Simulation summary

- oxygen vacancy near the a-HfO2/a-Al2O3 interface, 3.0 Å into the amorphous Al2O3 from interface 1, at a site bonded to 3 Al: TASK (remark: one site in one model; a metastable level in HSE06; not converged with the cell's size; a lower structure may be missing; the same calculation in HSE06 missed its lab check) Et − Ev (+2/+1), a-HfO2 4.37 eV
- hydrogen interstitial close to the amorphous HfO2/amorphous SiO2 interface, 3.4 Å into the amorphous SiO2 from interface 1, bonded to 1 O at charge +1, bonded to 1 Si at charge -1: HISS (remark: one site in one model; the same calculation in HSE06 missed its lab check) Et − Ev (+1/-1), a-HfO2 4.27 eV